compound  symmetry  method  remark  mixing enthalpy with respect to P21/c WIrO4 and P21/c MoIrO4 [meV atom⁻¹]
MoWIr2O8  P-1, triclinic  TPSS  doubtful: it includes the strain energy of another functional's geometry  -11.04